amorphous In-Ga oxide (In:Ga = 1:5), Ga atom (bonded to 4 O at 1.85 to 1.89 Å) (the 3rd highest in coupling of 3 such), defect-free, quenched sample 7 / r2SCAN with semicore states (remark: such values missed their lab check; a learned potential made the glass) / ⁷¹Ga quadrupolar coupling constant C_Q 10.5 MHz
amorphous Ga2O3, Ga atom (bonded to 4 O; 3.98 Å from the defect) at an O vacancy (charge 0; the missing O was bonded to 3 Ga; nearest metals Ga at 1.6 Å, Ga at 1.8 Å, Ga at 2.1 Å, Ga at 3.1 Å and Ga at 3.3 Å) / HSE06 on r2SCAN geometries (remark: such values missed their lab check; a learned potential made the glass) / ⁷¹Ga quadrupolar coupling constant C_Q -17.7 MHz
a-InGaZnO (In:Ga:Zn = 1:4:1), Ga atom (bonded to 4 O; 3.30 Å from the defect) at an O vacancy holding one H (charge -1; as H on metal; the missing O was bonded to 3 Ga; nearest metals Ga at 1.5 Å, Ga at 2.1 Å, Ga at 2.4 Å, Ga at 3.7 Å and Ga at 3.8 Å) / HSE06 on r2SCAN geometries (remark: such values missed their lab check; a learned potential made the glass; metals trap two of the electrons, and in HSE06 such forms are almost never as stable as charge +1) / ⁷¹Ga quadrupolar coupling constant C_Q 27.8 MHz
Ga-Zn-O in the amorphous phase (Ga:Zn at. ratio 5:1), Ga atom (bonded to 4 O; to 5 O without the defect; 3.89 Å from the defect) at an O vacancy (charge 0; the missing O was bonded to 2 Ga and 1 Zn; nearest metals Zn at 1.6 Å, Ga at 1.7 Å, Ga at 1.7 Å, Ga at 3.2 Å and Ga at 3.7 Å) / HSE06 on r2SCAN geometries (remark: such values missed their lab check; a learned potential made the glass) / ⁷¹Ga quadrupolar coupling constant C_Q -21.7 MHz